Computed values

At the BLYP level, tetragonal CuRhSi₂Zr (I4̄m2, no. 119) shows a calculated band gap of 0.00 eV.